First-principles data

Calculations on the gas-phase reaction TaF5(thf) → TaF5 + THF (thf: tetrahydrofuran) with PBE0-D3(BJ) yield a Ta-O distance to the leaving ligand in the reactant of 2.193 Å, a total Wiberg-Mayer bond order to the leaving ligand of 0.35, a relaxed force constant of the bond that breaks of 128 N/m, a Bader charge on the leaving ligand in the reactant of 0.11 e and an electronic dissociation energy to unrelaxed fragments of 168 kJ/mol. With PBE0-D3(BJ), we obtain for the gas-phase reaction TaO(OEt)3 → TaO(OEt)2 + OEt a Ta-O distance to the leaving ligand in the reactant of 1.888 Å, a total Wiberg-Mayer bond order to the leaving ligand of 0.94, a relaxed force constant of the bond that breaks of 409 N/m, a Bader charge on the leaving ligand in the reactant of -0.60 e and an electronic dissociation energy to unrelaxed fragments of 496 kJ/mol.